DFT results

r2SCAN run on Al2 Cu1 S1 Se3 in P1 finished: log moment slope with log volume = 0.25, hydrostatic bulk modulus = 39.6 GPa